| compound | space group | method | remark | result |
|---|---|---|---|---|
| rhombohedral RbNaIn2Te4 | R-3m | r²SCAN+rVV10 | - | ΔH_f -0.7 eV atom⁻¹ |
| orthorhombic V3Fe2RuSb3 | Imm2 | r²SCAN+rVV10 | - | site magnetic moment (max.) 1.53 μB; μ_0M_s 0.00 T; unsigned degree of spin polarisation at E_F 100 % |
| tetragonal Li2PbGeS4 | I-42m | DD-RSH-CAM with spin-orbit coupling | - | calculated energy by which the lowest direct gap exceeds the band gap with the DD-RSH-CAM functional 0.04 eV |
| orthorhombic Fe2VS4 | Fdd2 | r²SCAN+rVV10 | - | site magnetic moment (max.) 3.45 μB; μ_0M_s 0.00 T; unsigned degree of spin polarisation at E_F 0.0 %; energy by which FM order is favored over the best competing order -171.4 meV per magnetic atom |
| monoclinic Cs2Nb3O5F7 | C2/c | r²SCAN+rVV10 | - | calculated electronic band gap 3.5 eV |
| NaCr3O8 | C2/m | r²SCAN+U | - | density ρ 3.24 g/cm³; ΔE vs. competing phases -24 meV/atom |
| cubic Nb3Co4Sb4 | P-43m | DFT-PBE | - | net magnetic moment μ 0.1 Bohr magnetons per atom |
| cubic YbLu2O4 | Fd-3m | r²SCANh | - | atomic volume 15 Å³ per atom |
| cubic Cs2YInBr6 | Fm-3m | r²SCAN+rVV10 | - | net magnetic moment μ 0.0 Bohr magnetons per atom |
| tetragonal CsCo2O4 | I-4 | hybrid DFT (HSE06) | - | calculated minimum direct band gap 2.92 eV; density ρ 3.86 g/cm³ |
| RaFeF6 | C2/m | r²SCAN+U | the magnetic order is undecided | site magnetic moment (max.) 3.30 μB; μ_0M_s 0.39 T; energy by which FM order is favored over the best competing order 0.0 meV per magnetic atom |
| ilmenite NaBiO3 | R-3 | r²SCAN+rVV10 | - | ΔH_f -1.3 eV atom⁻¹ |
| monoclinic Ru2SbS3 | C2/m | hybrid DFT (HSE06) | - | calculated electronic band gap 0.4 eV |
| monoclinic SnIrS | P21/c | DFT-PBEsol | - | atomic volume 19 Å³ per atom |
| trigonal MnCl | P-3m1 | r²SCAN+rVV10 | - | density ρ 3.65 g/cm³; cohesive energy E_c 3.38 eV atom⁻¹ |
| trigonal MgAu2O6 | P-31m | r²SCAN+rVV10 | - | bulk modulus K 65 GPa |
| tetragonal Lu2Mo2O7 | I41/a | r²SCAN+U | - | net magnetic moment μ 0.4 Bohr magnetons per atom |
| trigonal Pb2ZnF6 | P31c | DFT-PBEsol | - | ΔH_f -2.3 eV atom⁻¹ |
| triclinic Hf2Ta2O9 | P-1 | DFT (r2SCAN) | - | calculated minimum direct band gap 3.68 eV |
| tetragonal Mn3Os | I4mm | DFT (r2SCAN) | - | net magnetic moment μ 0.0 Bohr magnetons per atom |
| BaCdPb | P-6m2 | DFT (r2SCAN) | - | density ρ 7.02 g/cm³; cohesive energy E_c 2.56 eV atom⁻¹; N(E_F) 0.149 per eV per atom |
| hexagonal Co3Ge | P63/mmc | DFT (r2SCAN) | - | density ρ 9.17 g/cm³; ΔE vs. competing phases 117 meV/atom; cohesive energy E_c 4.45 eV atom⁻¹; N(E_F) 0.87 per eV per atom |
| Ta4O5 | Cmmm | DFT (r2SCAN) | - | ΔH_f -2.4 eV atom⁻¹ |
| rhombohedral Tl2MnS6 | R-3 | hybrid DFT (HSE06) | - | E_g (HSE06) 1.17 eV |